First-principles data

Q: What does WC give for columbium (Im-3m)?
A: The near-Fermi-level density of states (DOS, window half-width ≈ 0.4 eV) is 1.370 states/eV per atom.

Task: estimate the DFT-PBEsol result for AuGa2 (Fm-3m).
Answer: near-Fermi-level density of states (DOS, window half-width ≈ 0.4 eV) 0.299 states/eV per atom

Q: What does DFT-r2SCAN give for Al10MoNb (R-3)?
A: The near-Fermi-level density of states (DOS, window half-width ≈ 0.4 eV) is 0.205 states/eV per atom.

Q: What does DFT-r2SCAN give for ThCr2Si2-type Ru2BaAs2?
A: The near-Fermi-level density of states (DOS, window half-width ≈ 0.4 eV) is 0.353 states/eV per atom.

Task: estimate the DFT (LDA) result for a neutral carbon monovacancy (VC) (site 5 of 6) in MoSi2C3 (P3m1) (48-atom simulation cell).
Answer: near-Fermi-level density of states (DOS, window half-width ≈ 0.4 eV) 0.262 states/eV per atom

Q: What does WC give for a neutral Cu-on-Ni antisite in NiCu (P4/nmm) (32-atom cell) (remark: doubtful)?
A: The near-Fermi-level density of states (DOS, window half-width ≈ 0.4 eV) is 0.908 states/eV per atom, the electron spin polarization in an energy window around E_F is -38.05 % and the total spin magnetic moment of the cell is 5.33 μ_B.

Task: estimate the r2SCAN+rVV10 result for a neutral sulfur monovacancy (VS) (next to 3 Mo) in MoNbS4 (P-6m2) (24-atom simulation cell).
Answer: near-Fermi-level density of states (DOS, window half-width ≈ 0.4 eV) 0.426 states/eV per atom

Q: What does DFT (LDA) give for ReMoS4 (Pmma)?
A: The near-Fermi-level density of states (DOS, window half-width ≈ 0.4 eV) is 0.411 states/eV per atom.

Task: estimate the DFT-PBEsol result for a palladium dopant on a copper site (PdCu) in stannite copper manganese tin sulfide (I-42m) (doped with 25% palladium).
Answer: near-Fermi-level density of states (DOS, window half-width ≈ 0.4 eV) 0.327 states/eV per atom, electron spin polarization in an energy window around E_F 33.99 %, total spin magnetic moment of the cell 8.365 μ_B and largest on-site spin moment 3.757 μ_B

Q: What does PBE+D3 give for a silicon dopant on a nitrogen site (SiN) (next to 1 Al and 3 Ga) in AlGa4N3P2 (R3m) (doped with 11.1% silicon) (remark: doubtful)?
A: The near-Fermi-level density of states (DOS, window half-width ≈ 0.4 eV) is 0.122 states/eV per atom.

Q: What does DFT (LDA) give for neutral antisite germanium on the beryllium sublattice (GeBe) (5-fold site) in Be2CaGe2 (P4/nmm) (30-atom simulation cell)?
A: The near-Fermi-level density of states (DOS, window half-width ≈ 0.4 eV) is 0.163 states/eV per atom.

Task: estimate the DFT-PBE result for RuCoNi2Si8 (P4/mmm).
Answer: near-Fermi-level density of states (DOS, window half-width ≈ 0.4 eV) 0.309 states/eV per atom